Calculated properties

crystal, space group, case, theory, volume per atom [Å3/atom]
Nb3TiC2N2, P3m1, -, PET-OMat-S (machine-learned potential), 10.9
LiBGeS4, "I-4, No. 82", "ordering with I-4 symmetry, 78% of pairs unlike", DFT-r2SCAN, 18.6